Simulation summary

orthorhombic PtHfGe (space group Pnma, No. 62) was studied in DFT-r2SCAN, where its average volume per atom equals 16.8 Å³ per atom.
A neutral interstitial oxygen atom (Oᵢ) in hexagonal Zn₁₅Cu (space group P6̄m2, No. 187) (48 atoms per supercell) was studied in DFT-PBEsol, where its electronic DOS in a window of about ±0.4 eV centered on the Fermi energy equals 0.198 states/eV per atom.
Arsenic incorporated on the copper sublattice (AsCu) in orthorhombic CdCu₂SiSe₄ (space group Pmn2₁, No. 31) (site fraction 1/8) was studied in DFT (LDA), where its calculated maximum gap around the Fermi energy equals 0.350 eV and its calculated energy separation between the highest filled and lowest empty states equals 0.350 eV.
orthorhombic Ti₃B₃N(001) surface (space group Cmcm, No. 63) (slab thickness = 4.5 Å) was studied in PET-MAD-S 1.6 (machine-learned potential), where its surface energy per unit area equals 3.54 J m⁻².
Within DFT-HSE06, tetragonal InPdTiMg (space group P4mm, No. 99) is found to have a bulk modulus of 82 GPa.
Within DFT-PBEsol, tetragonal Sn₄CuTi(101) surface (space group P4/mcc, No. 124) (slab thickness = 8.4 Å) is found to have a surface energy per unit area of 0.78 J m⁻².
Rhodium incorporated on the hafnium sublattice (RhHf) in cubic hafnium(IV) nitride (site fraction 1/12) was studied in BEEF-vdW, where its calculated maximum gap around the Fermi energy equals 0.708 eV and its calculated energy separation between the highest filled and lowest empty states equals 0.000 eV. As measured, undoped Hf3N4 (cubic Th3P4 type, I-43d) has a band gap of 1.8 eV (nearly direct; spectroscopy combined with theory, soft X-ray spectroscopy).
cubic Al₂IrCr (space group Fm3̄m, No. 225) was studied in DFT-r2SCAN (remark: without LO-TO splitting), where its ω_max(Γ) equals 338 cm-1.
Manganese incorporated on the iron sublattice (MnFe) in hexagonal Al₉Fe₂Ba (space group P6/mmm, No. 191) (site fraction 1/4) was studied in DFT-r2SCAN, where its energy of substitution equals 0.14 eV.
Within DFT-PBEsol, a neutral boron-site vacancy (VB) (3-fold site) in rhombohedral K₃B₆O₁₀Cl (KBOC) (space group R3m, No. 160) (60 atoms per supercell) is found to have a total spin magnetic moment of the cell of 1 μ_B and a largest local magnetic moment (spin contribution) of 0.532 μ_B.
cubic RuTa₃(110) surface (space group Fm3̄m, No. 225) (slab thickness = 6.8 Å) was studied in DFT-r2SCAN, where its workfunction equals 4.63 eV.
Within DFT-PBEsol, ZrSn3S5BrTe2 (space group Cm) (close pair) is found to have an electronic DOS in a window of about ±0.4 eV centered on the Fermi energy of 0.276 states/eV per atom.